Calculated properties

When the (10-10) surface plane of hexagonal FeSc6Se2 in P-62m (6.3-Å-thick slab) is calculated with HSE06, the work function is 3.1 eV.